- Pb2HgSeTe2 (space group P1): AM05 (remark: doubtful: it includes the strain energy of another functional's geometry) ΔHf -0.3 eV/atom
- YZrZn4 (space group F-43m): HSE06 electronic density of states near the Fermi level (within about 0.2 eV) 0.961 states/eV per atom